DFT results

CdY2Se4 (space group Fd-3m, cubic), at 2 GPa / LDA / hole mass (harmonic mean over directions): 0.283 m_e
K2AgSbBr6 (space group Fm-3m) / r2SCAN / volume: 34.5 Å³/atom
AlScRb6O6 (space group Cm, monoclinic) / SevenNet-l3i5 (machine-learned potential) / bulk modulus: 32 GPa
Li10CdCa (space group P6/mmm, hexagonal) / PBE (remark: doubtful) / density of states within about 0.4 eV of the Fermi level: 0.536 states/eV per atom